Calculated properties

[r2SCANh] MgSc2ZrO6 (R3, No. 146): net spin moment = 0.00 μ_B/atom
[DFT (r2SCAN)] Na6Li6Hf4Ti3S18 (P-1, No. 2) (remark: the magnetic order is undecided): net spin moment = 0.09 μ_B/atom
[r2SCAN+rVV10] SnTeO4 (P21): net spin moment = 0.00 μ_B/atom
[PBE0] TlMg2OsO6 (C2, No. 5): net spin moment = 0.00 μ_B/atom
[r2SCAN+U] Cu2SiO4 (I-42m, No. 121): net spin moment = 0.00 μ_B/atom
[DFT (r2SCAN)] Co6Pd3C (P63/mmc): net spin moment = 1.21 μ_B/atom
[r2SCAN+U+rVV10] MnRhO2(SeO3) (P2_1/c, No. 14): net spin moment = 0.00 μ_B/atom
[r2SCAN+rVV10] MgNi5As4 (Cmc2_1, No. 36): net spin moment = 0.00 μ_B/atom
[r2SCAN+U] Mg2V5O8 (P4_2/mmc, No. 131): net spin moment = 0.00 μ_B/atom
[r2SCAN+rVV10] LiBa4GaSb4 (Pban): net spin moment = 0.00 μ_B/atom
[DFT (r2SCAN)] Ce2MnSe4 (P2_1, No. 4): net spin moment = 0.00 μ_B/atom
[DFT (r2SCAN)] Cu3O4 (Pm-3n, No. 223): net spin moment = 0.00 μ_B/atom
[r2SCAN+rVV10] Nb2MoTe4 (P21/m): net spin moment = 0.00 μ_B/atom
[DFT (r2SCAN)] Ba2CuInS4 (C2, No. 5): net spin moment = 0.00 μ_B/atom
[DFT (r2SCAN)] Mo3N4 (P-31m, No. 162) (remark: the magnetic order is undecided): net spin moment = 0.04 μ_B/atom
[DFT (r2SCAN)] Sr2Y2Se5 (Pnnm, No. 58): net spin moment = 0.00 μ_B/atom
[DFT (r2SCAN)] W2Re3C5 (P-6m2, No. 187): net spin moment = 0.00 μ_B/atom
[r2SCAN+U+rVV10] CdI2-type CoO2: net spin moment = 0.00 μ_B/atom
[r2SCAN+rVV10] Pb2AsI (R-3m, No. 166): net spin moment = 0.00 μ_B/atom
[r2SCAN+U] ZnFe5O8 (F-43m, No. 216): net spin moment = 1.14 μ_B/atom [experimental value: Zn0.5Fe2.5O4 (alloy, spinel, Fd-3m): saturation moment per atom = 0.829 μB]
[r2SCAN+rVV10] Al2MoTe4 (P2_1/m, No. 11): net spin moment = 0.00 μ_B/atom
[DFT (r2SCAN)] Fe4Ru5Rh3Sn4 (P-43m, No. 215): net spin moment = 1.18 μ_B/atom
[DFT (r2SCAN)] Hf3V8Cr (P-4m2, No. 115): net spin moment = 0.00 μ_B/atom
[r2SCAN+rVV10] Sn3O2 (P2/m): net spin moment = 0.00 μ_B/atom